- Ti2MoSi6 (space group C222): r2SCAN density of states within about 0.2 eV of the Fermi level 0.268 states/eV per atom, shear modulus (Hill average) 146.4 GPa, Young's modulus (Hill average) 342.2 GPa, Poisson's ratio (Hill average) 0.169, longitudinal speed of sound in a polycrystal 8.710 km/s, transverse speed of sound in a polycrystal 5.499 km/s
- WAl₃ (space group Pm3̄m, #221), in the unit cell of TiAl₃: HISS+SOC (remark: doubtful: the k-mesh, or the interpolation on it, may be too coarse) density of states within about 0.2 eV of the Fermi level 0.683 states/eV per atom, mean Fermi velocity 3.900 10⁵ m/s
- TiCu₄Al (space group F4̄3m, #216): HSE06 density of states within about 0.2 eV of the Fermi level 0.573 states/eV per atom
- ZrCrAu8 (space group P4/m), on the lattice of ZrTiAu8: PBEsol+SOC density of states within about 0.2 eV of the Fermi level 0.412 states/eV per atom, largest spin moment on one atom 3.501 μB, largest orbital moment on one atom, in size 0.039 μB
- YRu₂Zn₂C (space group P4/mmm, #123): LDA density of states within about 0.2 eV of the Fermi level 0.458 states/eV per atom
- Mg₃TiIr₄ (space group P4/mmm, #123): PBEsol density of states within about 0.2 eV of the Fermi level 0.407 states/eV per atom, shear modulus (Hill average) 93.48 GPa, Young's modulus (Hill average) 239.1 GPa, elastic constant C11 323.8 GPa, elastic constant C12 98.53 GPa, elastic constant C13 130.3 GPa
- MgSc₂ZrO (space group P4/mmm, #123): HISS density of states within about 0.2 eV of the Fermi level 0.545 states/eV per atom
- IrRh₂Al₃ (space group Cmmm, #65): LDA density of states within about 0.2 eV of the Fermi level 0.340 states/eV per atom
- ordered Sr₀.₅Ca₀.₅PtGe₃ (space group Amm2, #38): PBEsol+U density of states within about 0.2 eV of the Fermi level 0.308 states/eV per atom
- Hf₂ZnN (space group R3̄m, #166), (0001) plane strained biaxially by +2.4%, remaining dimensions unchanged: MS-B86bl density of states within about 0.2 eV of the Fermi level 0.374 states/eV per atom, energy relative to the unstrained cell 18.36 meV/atom, mean in-plane stress, positive in tension 7.792 GPa
- AgCuIn (space group I4mm, #107), ε_biax = -3% in the (100) plane: HSE06 density of states within about 0.2 eV of the Fermi level 0.216 states/eV per atom, mean Fermi velocity 13.29 10⁵ m/s, energy relative to the unstrained cell 7.634 meV/atom, mean in-plane stress, positive in tension -1.977 GPa
- ordered In₀.₈Al₀.₂P₀.₂Sb₀.₈ (space group R3m, #160), in the unit cell of Ga₄AlPSb₄: WC density of states within about 0.2 eV of the Fermi level 0.029 states/eV per atom
- Hf₃TiCN₃ (space group P4mm, #99): HSE06 density of states within about 0.2 eV of the Fermi level 0.264 states/eV per atom
- BaCu₂InSn (space group I4̄m2, #119): PBEsol density of states within about 0.2 eV of the Fermi level 0.549 states/eV per atom, shear modulus (Hill average) 29.63 GPa, Young's modulus (Hill average) 76.24 GPa, elastic constant C11 100.3 GPa, elastic constant C12 24.40 GPa, elastic constant C13 50.44 GPa
- ZrNi2P2 (space group I4/mmm), +1% biaxial strain in the (100) plane: optB86b-vdW density of states within about 0.2 eV of the Fermi level 0.432 states/eV per atom, energy relative to the unstrained cell 2.554 meV/atom, mean in-plane stress, positive in tension 2.967 GPa
- TmBi₂O₄Br (space group P4/mmm, #123), ε_biax = +0.75% in the (001) plane: PBEsol density of states within about 0.2 eV of the Fermi level 0.809 states/eV per atom, spin polarisation near the Fermi level -100 %, largest spin moment on one atom 1.794 μB, energy relative to the unstrained cell 1.283 meV/atom, mean in-plane stress, positive in tension 1.706 GPa